IrMnCaO<sub>4</sub> (P2/m, No. 10) was studied in SevenNet-0 (machine-learned potential) (remark: doubtful: the cell and its end members may not have kept one structure), where its energy of mixing from Ca2IrO4 and Mn2IrO4 in the Cmmm structure equals -16.00 meV/atom.